First-principles data

LC-ωPBE-D3(BJ)/SMD//B3LYP-D4 gives the aqueous cleavage of the Si-O bond of SiF3-OSi(OH)3 (a cluster model of SiO2) by H2O2 (keeping its O-O bond) (3 further explicit waters, etchant at 1 mol/L, associative path) (remark: this method missed its lab check; the change with temperature is unreliable) a log₁₀(k_TST/s⁻¹) per bond (80 °C, [etchant] = 1 M) of 2.2. HSE06 predicts that Rh on Ga's site in wurtzite GaN in P63mc (charge +1, spin 1/2, about C1 symmetry, nucleus: N with 3 Ga at 1.94 to 1.98 Å and 1 Rh at 2.00 Å, 2.0 Å from the atom with the most spin) has an atomic p spin population ρp (PAW sphere) of 0.106 electrons. LAK on r2SCAN geometries gives a Ga atom (with a share of the trapped electrons; neighbours O at 1.92, 1.92 and 1.93 Å; nearest metal Zn at 2.54 Å; 1.42 Å from the defect) at an O vacancy with one H 2.5 Å away (charge -1; as H on metal; the missing O was bonded to 2 Ga and 1 Zn; the metals nearest to the vacant site are Ga at 1.4 Å, Zn at 1.6 Å, Ga at 2.9 Å, Ga at 3.4 Å and Zn at 3.4 Å) in amorphous phase of In-Ga-Zn-O with 2:3:1 cation stoichiometry (remark: such values missed their lab check; a learned potential made the glass; metals trap two of the electrons, and in HSE06 such forms are almost never as stable as charge +1) a quadrupole interaction constant C_Q of the ⁷¹Ga nucleus of -29.8 MHz and a η (EFG) of 0.59. LAK on r2SCAN geometries gives cubic BN (F-43m) doped with Si on 3.12% of the N sites (2.7×10²¹ cm⁻³) (periodic doping, neutral charge state, lattice vectors held at pristine r2SCAN values, 3m symmetry at the dopant, SOC off) (remark: not checked against measurements; another form is close in energy, and other methods may prefer it) a supercell magnetic moment per dopant atom of 1 μ_B, a site-projected magnetic moment of Si of 0.22 μ_B and a spin magnetic moment on the atoms coordinating Si of 0.29 μ_B. r²SCAN predicts that Heᵢ diffusion in OsAl in Pm3̄m, #221 (at the highest-energy saddle point for 3D diffusion, He coordinated by 1 Os and 2 Al) has a minimum He-Os distance of 1.67 angstrom, a minimum He-Al distance of 1.96 angstrom, a d(He–nearest ideal Os site) of 1.35 angstrom and a He hop length of 2.12 angstrom. LAK on r2SCAN geometries predicts that a Ga atom (bonded to 5 O; to 6 O without the defect; 3.25 Å from the defect) at an O vacancy holding one H (charge -1; as H on metal; the missing O was bonded to 1 In, 2 Ga and 1 Zn; nearest metals Zn at 2.1 Å, In at 2.2 Å, Ga at 2.2 Å, Ga at 2.8 Å and Zn at 3.1 Å) in amorphous phase of In-Ga-Zn-O with 1:4:1 cation stoichiometry (remark: such values missed their lab check; a learned potential made the glass; it may ionize in a larger cell; metals trap two of the electrons, and in HSE06 such forms are almost never as stable as charge +1) has a quadrupole interaction constant C_Q of the ⁷¹Ga nucleus of 17.7 MHz. RPBE//r2SCAN+rVV10 predicts that F/Rh(100) with 10.5 F atoms nm⁻² adsorbed on the originally clean surface (lateral cell area of 1.15 nm²) (remark: r2SCAN+rVV10 missed its lab check on level shifts) has a surface work function of 6.79 eV and a change in work function from the unmodified surface of 1.87 eV. r²SCAN gives an O atom (bonded to 1 In and 2 Ga; 2.64 Å from the defect) at an O vacancy with one H 2.4 Å away (charge -1; as H on metal; the missing O was bonded to 1 In, 1 Ga and 2 Zn; the metals nearest to the vacant site are In at 1.7 Å, In at 1.9 Å, Ga at 2.5 Å, In at 2.5 Å and In at 3.4 Å) in amorphous phase of In-Ga-Zn-O with 3:2:1 cation stoichiometry (remark: such values missed their lab check; a learned potential made the glass; it may ionize in a larger cell; metals trap two of the electrons, and in HSE06 such forms are almost never as stable as charge +1) an electric quadrupole coupling constant C_Q of the O-17 nucleus of -5.93 MHz and a η (EFG) of 0.80. rev-vdW-DF2//r2SCAN+rVV10 predicts that initially bare Si0.5Ge0.5(100), with buckled dimers (p(2×2)), after adsorbing 3.3 O per nm² (1.23 nm² cell) (remark: a rebuilt layer, which a real surface needn't reach; one random arrangement of the alloy; r2SCAN+rVV10 missed its lab check on level shifts) has a change in vacuum level on surface modification, aligned to the potential in the slab interior of 0.21 eV. ωB97X-D3(BJ) predicts that the pre-reactive complex for the protonolysis reaction TaBr₂F₃ + HF → TaBrF₄ + HBr in the gas phase (singlet spin state) has a length of the Ta–Br bond that is cleaved in the reaction of 2.52 angstrom, a Mayer bond index of the Ta-Br bond that the reaction cleaves of 0.96, a length of the H–F bond that is cleaved in the reaction of 0.95 angstrom, a Mayer bond index of the H-F bond that the reaction cleaves of 0.89, a Ta–F distance (bond formed in the reaction) of 2.39 angstrom and a Mayer bond order of the new Ta–F bond made by the reaction of 0.23. B3LYP-D4/C-PCM predicts that Si-O bond breaking by F⁻(aq) in SiO₂ modeled as a SiF₃-OSi(OH)₃ cluster (2 additional explicit H₂O, etchant at 1 mol L⁻¹, associative reaction path) (remark: this method missed its lab check) has a G(top) − G(bottom) at 25 °C for the two points that set the ωB97M-V barrier of 51.9 kJ mol⁻¹. GGA-PBEsol predicts that random substitution of aluminum by iridium in aluminium (Al) in Fm3̄m, #225 (concentration of 12.0 per 100 host sites) has an RMS atomic displacement from lattice sites of 0.13 angstrom and a largest principal strain against the perfect crystal at equal volume, in any cell, uncertain by up to 2 points of 0.6 %. ωB97M-V/C-PCM//B3LYP-D4 predicts that Si–H bond cleavage in the silicon cluster model Si(SiH₃)₂F-H by NH₂O⁻ in aqueous solution (3 additional explicit H₂O, etchant at 1 mol L⁻¹, associative reaction path) (remark: this method missed its lab check; no saddle was found, so a constrained structure stands in for it) has a ΔG_TS1 referenced to the separate reactants (Si–O bond making and H transfer, T = 25 °C) of 32.3 kJ mol⁻¹. PBEsol on r2SCAN geometries predicts that ruthenium replacing niobium (Ru_Nb) in niobium disilicide (NbSi₂) in P6₂22, #180 (remark: not checked against measurements) has a Ru impurity formation energy, referenced to bulk Ru and bulk Nb of 0.77 eV. r²SCAN predicts that columbium carbide (NbC) in Fm3̄m, #225 (under [110] uniaxial tensile stress) (remark: past the first instability in r2SCAN) has a strain energy at 40% tensile strain of 1125.2 meV per atom, a strain energy at 42.5% tensile strain of 1215.2 meV per atom and a strain energy at 45% tensile strain of 1303.8 meV per atom. HSE06+D3(BJ)//r2SCAN+rVV10 predicts that a 2-atom Pd cluster on bare Si(100), with buckled dimers (p(2×2)) (lowest form found, unreacted with the surface) (remark: the same calculation in r2SCAN+rVV10 missed its lab check; an atom lies within the surface) has an average binding energy per atom of the supported cluster, free-atom reference (positive = bound) of 3.79 eV. r2SCAN+rVV10 predicts that the reaction O-Zr(C5H5)(NMe2)2* + H2O → O-Zr(C5H5)(NMe2)(OH)* + HNMe2 (co-reactant's ligand exchange; following O-H* + ZrCp(NMe2)3 → O-Zr(C5H5)(NMe2)2* + HNMe2; the grafted Zr is bonded to one O and one OH of the surface) on amorphous HfO2 with 6.7 OH per nm² (1.19 nm² cell) (remark: one patch of a glass that a learned potential made) has a post-reaction bond distance R(Zr-O) of the newly formed bond of 2.05 angstrom and a post-reaction bond distance R(H-O) of the newly formed bond of 0.99 angstrom. binary-encounter-Bethe (BEB) theory on G0W0 levels//ωB97X-D3(BJ) predicts that gaseous LaCl2(OtBu) (name: (tert-butoxo)dichlorolanthanum) (remark: not checked against measurements) has a total ionization cross section at an incident electron energy of 100 eV of 25.1 Å², a total ionization cross section at an incident electron energy of 200 eV of 19.7 Å², a total ionization cross section at an incident electron energy of 500 eV of 11.4 Å² and a total ionization cross section at an incident electron energy of 1000 eV of 6.87 Å². transition-state theory on RPBE with r2SCAN+rVV10's prefactor gives a single Cl adatom on W(100) (remark: the same calculation in r2SCAN+rVV10 missed its lab check on barriers; the search for paths was incomplete) a per-path rate constant for hopping in the direction with the second-lowest barrier at 25 °C of 2.3e+08 s⁻¹, a per-path rate constant for hopping in the direction with the second-lowest barrier at 100 °C of 1.8e+09 s⁻¹, a per-path rate constant for hopping in the direction with the second-lowest barrier at 250 °C of 1.9e+10 s⁻¹ and a per-path rate constant for hopping in the direction with the second-lowest barrier at 400 °C of 7.2e+10 s⁻¹. ωB97M-V without VV10//ωB97X-D3(BJ) predicts that gaseous TeMe(NiPr2) (name: (diisopropylamido)(methyl)tellurium) (remark: not checked against measurements) has an average static electronic dipole polarizability of 20.3 Å^3. r2SCAN+rVV10 with HSE06 band edges predicts that a gold interstitial (Auᵢ) in ordered Mg₀.₅Zn₀.₅Se in P4̄m2, #115 (atomically ordered alloy, each species in equilibrium with its pure elemental phase) (remark: a lower state may be missing; not checked against measurements) has a defect formation energy E^f for a mid-gap Fermi level of 1.71 eV and a stable charge state q at midgap EF of 1 e. RPBE//rev-vdW-DF2 predicts that H transfer to the surface (SiH₂Cl₂* → SiHCl₂* + H*) on the Si-terminated (112) slab of tetragonal WSi₂ with a preadsorbed O layer of 14.5 atoms nm⁻² (simulation cell of 1.24 nm² in the surface plane) (remark: the layer has a lower arrangement that the search missed; the barrier may be too high, as the path starts above the reactants' lowest state; the surface itself rearranges; the layer rearranges into a higher form than its reference, and a lower one may exist; may include a further rebuilding of the surface) has an ETS relative to the gas-phase reactant of 3.15 eV and a ΔEa,app (covered − clean), with gas-phase reference states of 2.66 eV. r²SCAN gives interstitial H near SiO₂-covered polar faces of Al₀.₂₅Ga₀.₇₅N (1.5 Å into a-SiO₂ from interface 1, where SiO₂ meets the metal-polar (0001) face of Al₀.₂₅Ga₀.₇₅N, +1 charge: 1 N neighbour(s), -1 charge: 1 Al neighbour(s)) (remark: one site in one model; shallow levels aren't counted; its depth differs with its charge) a stable charge state at the VBM of Al₀.₂₅Ga₀.₇₅N of 1 e and a favored charge state under n-type-limit conditions, EF = EC of Al₀.₂₅Ga₀.₇₅N of -1 e. r²SCAN predicts that cadmium diffusion via vacancies in moly disilicide (MoSi₂) in I4/mmm, #139 (replacing silicon, with a silicon-site vacancy as its partner) has a QTAIM charge of Cd in the ground-state configuration of 0.12 e, a magnetic moment of the cadmium atom in the minimum-energy configuration of 0 μ_B, a ground-state relaxation volume of 6.3 Å^3, a shortest Cd-Si distance in the lowest-energy state of 2.58 angstrom and a shortest Cd-Mo distance in the lowest-energy state of 2.67 angstrom.